DFT results

Within PBE, PbSnSe2 in R-3m (+3.6% uniaxial strain along [11-20]) is found to have a cell volume per atom of 29.2 Å3/atom.
Within r2SCAN+D3(BJ)-ATM, ordered Hf0.25Zr0.25Ti0.5O2 in No. 25 (+1.5% shear deformation between [001] and [010]) is found to have a harmonic mean of the directional hole effective masses of 1.911 mₑ, a strain energy per atom of 0.263 meV atom⁻¹ and a shear stress σs of 0.437 GPa.
NaCdFe2F9 in No. 15 was studied in PBE+U, where its net spin moment equals 0.00 Bohr magnetons per atom.
CdZnGa4O8 in F-43m (on the lattice of CdZnIn4O8) was studied in PBE (remark: doubtful), where its harmonic mean of the directional hole effective masses equals 1.971 mₑ.